Simulation summary

According to DFT-r2SCAN, FrAsSe3 [P21] has a volume per atom of 36 Å³ per atom. According to DFT (LDA), a mercury-on-gallium substitution (HgGa) (site 1 of 2) in monoclinic gallium(III) sulfide [Cc] (site fraction 1/16) (remark: doubtful: it includes the strain energy of another functional's geometry) has a substitutional energy of 2.1 eV. At the DFT-HSE06 level, FeCo7Pd4 [P3m1] (remark: doubtful: it includes the strain energy of another functional's geometry) shows a ΔEf of -0.1 eV/atom. At the DFT-r2SCAN level, a palladium-on-scandium substitution (PdSc) in thortveitite-type scandium disilicate (site fraction 1/8) shows a total magnetic moment per cell of 1 μB and a maximum atom-resolved spin moment of 0.648 μB. According to DFT (LDA), Co3Si [Fm-3m] has a DOS within ~0.4 eV of EF of 1.462 states/eV per atom, a spin polarisation near the Fermi level of -64.89 % and a maximum atom-resolved spin moment of 1.281 μB. According to DFT-PBEsol, a neutral Bi interstitial in Sr4Bi2O [P21/m] (28-atom cell, from the pure elements) (remark: doubtful) has an energy of formation of 0.7 eV. At the r2SCAN+D3(BJ) level, In3Ga3SeTe5 [Cm] shows an a of 18.13 Å, a b of 4.141 Å and a c-axis length of 10.68 Å. At the DFT-HSE06 level, the (010) surface of Rb2Se5 [C2/m] (21.2 Å film) shows a mean nearest-neighbour distance of 2.690 Å, an extent of the slab's atomic coordinates along the surface normal of 20.98 Å and a minimum interatomic distance of 2.327 Å. At the BEEF-vdW level, a neutral Ga vacancy in MgPd2Ga [Fm-3m] (32-atom cell) shows a DOS within ~0.4 eV of EF of 0.435 states/eV per atom. At the DFT-r2SCAN level, a neutral hydrogen interstitial defect (H_i) in In2GaAl3As6 [P31m] (36-atom supercell, referenced to the pure elements) (remark: doubtful) shows an energy of formation of 2.0 eV. According to PET-OMat-S (machine-learned potential), a neutral missing barium atom (VBa) (site 1 of 2) in Ba3Sc2HfO9 [P-3m1] (30-atom supercell, referenced to the pure elements) has an energy of formation of 8.5 eV. At the PBE0 level, Se substituting for Te in CdAlBiTe [R3m] (1 in 7) shows a calculated widest gap in the density of states around EF of 1.165 eV and a calculated HOMO-LUMO gap of 1.165 eV.